Calculated properties

We ran r2SCAN+U on MnCs<sub>3</sub>O<sub>3</sub> (space group P2<sub>1</sub>/c, No. 14) and found that its shear modulus is 14 GPa and its Young's modulus is 36 GPa.
We ran HSE06 hybrid DFT on Ge<sub>3</sub>O<sub>3</sub>N<sub>2</sub> (space group Cmc2<sub>1</sub>, No. 36) and found that its calculated energy gap is 4.28 eV.
When Zr<sub>5</sub>N<sub>4</sub> (space group P-3m1, No. 164) is calculated with r2SCAN+D4, the magnetic moment is 0.00 μ_B/atom.
When SnIn<sub>22</sub>ZnO<sub>32</sub> (space group P-42m, No. 111) (gap: HSE06) is calculated with r2SCAN+rVV10, with independent particles, the thickness needed to block 193 nm light to OD 3 is 155 nm, the film n at 193 nm is 2.11 and the thin-film extinction coefficient (k) at λ = 193 nm is 0.68.
When GaScO<sub>3</sub> (space group R3c, No. 161) is calculated with r2SCAN, at 0 K, by one route, the P<sub>s</sub> is 108.9 μC cm⁻².
When PbRb<sub>2</sub>O<sub>3</sub> (space group Cmc2<sub>1</sub>, No. 36) is calculated with HSE06 hybrid DFT, the calculated energy gap is 2.72 eV.
When Nb<sub>2</sub>Ge (space group I4/mcm, No. 140) is calculated with r2SCAN meta-GGA, the B<sub>0</sub> is 189 GPa.
When SnBi3 (space group Im-3m) is calculated with r2SCAN+rVV10, the ω<sub>p</sub> (E ∥ a) is 8.22 eV, the ω<sub>p</sub> (E ∥ b) is 8.22 eV, the ω<sub>p</sub> (E ∥ c) is 8.22 eV and the plasma frequency maximized over polarization directions is 8.22 eV.